Simulation summary

orthorhombic HfNiSi₃ [Cmmm]; PBEsol+SOC; density of states within about 0.2 eV of the Fermi energy: 0.190 states/eV per atom
rhombohedral Sn₂SiC [R3m]; DFT (r2SCAN) (remark: doubtful); density of states within about 0.2 eV of the Fermi energy: 0.301 states/eV per atom